Simulation summary

SrCaNI (P-3m1, No. 164), -1% biaxial strain in the (0001) plane by vdW-DF-cx => cell volume per atom 23.8 Å^3/atom
B2NP (Pmn21), +5.4% shear strain between [100] and [010] by DFT-PBEsol => avg. NN distance rNN 1.663 Å, d_min(P–first shell) 1.851 Å, maximum distance from P to its first-shell neighbors 1.962 Å
Ti2CAs (R-3m, No. 166) by DFT-PBEsol => lowest Γ-point phonon frequency excluding acoustic modes (imaginary reported as negative) 169.7 cm⁻¹, phonon-limited in-plane resistivity ρab at 300 K 52.21 μΩ cm, ρph(300 K) along c 142.9 μΩ cm, e-ph coupling constant 1.303, electronic mean free path at T = 300 K 1.570 nm
TiZnNi6 (Cmmm, No. 65) by r2SCAN+rVV10 => D(E) averaged from about 0.2 eV below to about 0.2 eV above EF 1.212 states/eV per atom
CoNiCuSn2 (P3m1, No. 156), on the lattice of CoNiCuAl2 by HSE12s+SOC => calculated band gap 0.00 eV
ZrAlN2 (I4_1/amd, No. 141), on the lattice of NbAlN2 by SG4 => D(E) averaged from about 0.2 eV below to about 0.2 eV above EF 0.202 states/eV per atom
KLaS2 (R-3m, No. 166), +3% uniaxial strain along [1-100], other dimensions held by DD-RSH-CAM+SOC => calculated direct gap Eg,dir 4.562 eV
RbKO2 (C2/c, No. 15), +0.75% uniaxial strain along [001] by DFT (r2SCAN) => cell volume per atom 20.5 Å^3/atom
BeCN2 (I-4m2), +2% uniaxial strain along [001] by PET-OMat-S (machine-learned potential) => energy relative to the unstrained structure 4.459 meV/atom, uniaxial normal stress (compression negative) 7.734 GPa
Ir4Cu5Pd (P2/m, No. 10) by DFT (r2SCAN) => cell volume per atom 13.1 Å^3/atom
In3NAs2 (I-4m2, No. 119) by DFT (r2SCAN) (remark: without LO-TO splitting) => highest Γ-point phonon frequency 392 cm⁻¹
Zn3CdC4N8 (R-3m, No. 166) by DFT (r2SCAN) => orientationally averaged effective hole mass (harmonic average) 0.759 m0, excess enthalpy over a mechanical mixture of R-3m CdCN2 and R-3m ZnCN2 15.96 meV/atom
Ca2GdO3 (P-3m1, No. 164) by DFT-PBEsol (remark: not the ground state) => elastic stiffness coefficient c13 78.85 GPa, elastic stiffness coefficient c33 229.4 GPa, elastic stiffness coefficient c44 92.40 GPa, maximum site-projected spin moment 6.745 Bohr magnetons, Poisson's ratio (Voigt–Reuss–Hill average) 0.228, polycrystalline longitudinal elastic wave velocity vl 6.431 km/s
BaVPO6 (P312, No. 149), on the lattice of BaVAsO6 by GW (G₀W₀@r2SCAN) => calculated band gap 2.92 eV
MgCN2 (R-3m, No. 166) by DFT (r2SCAN) => lowest Γ-point phonon frequency excluding acoustic modes (imaginary reported as negative) 261.3 cm⁻¹, lattice thermal conductivity at 300 K, averaged over x, y and z 27.80 W/(m K), κL (⊥ c, 300 K) 26.11 W/(m K), mean κ_lat of the monoisotopic crystal at T = 300 K 28.91 W/(m K)
Sr4ZnCdBi4 (Cm), +2.4% biaxial strain in the (001) plane by r2SCAN+rVV10 => cell volume per atom 34.6 Å^3/atom